## single Al atom adsorbed at an A-type, square-microfaceted step of Rh(111)
transition-state theory on RPBE with PBEsol's prefactor results
remark: the same calculation in r2SCAN+rVV10 missed its lab check on barriers
edge-diffusion jump rate per path along the base of the step at 25 °C: 1300 s⁻¹
edge-diffusion jump rate per path along the base of the step at 100 °C: 120000 s⁻¹
edge-diffusion jump rate per path along the base of the step at 250 °C: 2e+07 s⁻¹
edge-diffusion jump rate per path along the base of the step at 400 °C: 3.4e+08 s⁻¹

## a single Sn adatom at a close-packed step of Cu(100)
transition-state theory on PBEsol with r2SCAN+rVV10's prefactor results
remark: the same calculation in r2SCAN+rVV10 missed its lab check on barriers
edge-diffusion jump rate per path along the base of the step at 25 °C: 3e+08 s⁻¹
edge-diffusion jump rate per path along the base of the step at 100 °C: 1.7e+09 s⁻¹
edge-diffusion jump rate per path along the base of the step at 250 °C: 1.3e+10 s⁻¹
edge-diffusion jump rate per path along the base of the step at 400 °C: 3.9e+10 s⁻¹